Calculated properties

Compound; Case; Theory; Remark; Ga 2p3/2 XPS binding energy referred to the vacuum level of the surface before adsorption and calibrated to a single measured peak [eV]
bare a-InGaZnO4; "surface Ga atom (bonded to 4 O, and to N of the adsorbate; 1.7 Å below the adsorbate-free surface's top heavy atom) beside intact adsorbed HfCp(NMe2)3, coverage 0.86 per nm²"; PBEsol ΔSCF on r²SCAN+rVV10 geometries; "its lab check passed, but had no case like this; one small patch, and a learned potential made the glass; its calibration, in a metal, may not carry over"; 1122.57